Calculations on a neutral Te vacancy (site 2 of 2) in Cd3SSeTe in P3m1 (36-atom cell, from the pure elements) with SevenNet-l3i5 (machine-learned potential) yield a formation energy of 2.11 eV.
With PBE, we obtain for the neutral nickel vacancy (V_{Ni}) in pyrite-type NiS2 (24-atom cell) a density of states within about 0.4 eV of the Fermi level of 0.676 states/eV per atom.
With PBEsol, we obtain for GaBNAs in P3m1 a volume of 12.7 Å³ per atom.
Calculations on NaSrPbLaTi4O12 in P-42m with MACE-MPA-0 (machine-learned potential) yield a volume of 12.1 Å³ per atom.